Simulation summary

Task: estimate the r²SCAN result for anti-ReO3 tricopper nitride (+2.4% biaxial strain in the (110) plane, other dimensions held).
Answer: theoretical minimum direct energy gap 0.917 eV
Measurements on Cu3N (Pm-3m) find a smallest direct gap of 1.79 eV (direct Tauc gap, N-rich film sputtered in pure N2 at 3.5 Pa, surface oxidised, transmission).

Task: estimate the r²SCAN result for Al1 In2 P2 Sb1 (P3m1).
Answer: lattice parameter a 4.211 Å, unit-cell parameter c 10.47 Å, ρ 4.547 g/cc and average nearest-neighbor distance 2.555 Å

Q: What does r²SCAN give for ordered Cd₀.₇₅Zn₀.₂₅S₀.₇₅Te₀.₂₅ (Pm) (-0.5% biaxial strain in the (010) plane)?
A: The theoretical minimum direct energy gap is 1.299 eV.

Q: What does DFT-LDA give for Co2 Cr1 Ni2 (C2/m) (remark: doubtful)?
A: The theoretical VBM–CBM gap is 0.0 eV.

Task: estimate the GGA-PBEsol result for Au3 Rh1 Ta2 (Pm).
Answer: volume 16 Å³/atom

Task: estimate the r²SCAN result for CoSi (Immm) (+3.38% shear strain between [010] and [001]).
Answer: average DOS within approximately ±0.2 eV of the Fermi level 0.514 states/eV per atom, ⟨v_F⟩ 3.114 10⁵ m/s, E(ε) − E(0) 5.863 meV per atom and τ 4.835 GPa

Task: estimate the SevenNet-0 (machine-learned potential) result for In2Si2S3O3 (P1) (remark: without LO-TO splitting).
Answer: highest optical phonon frequency at Γ 746 cm⁻¹

Q: What does PET-OMAD-S (machine-learned potential) give for Ag1 Zn3 (I4/mmm)?
A: The volume is 14 Å³/atom.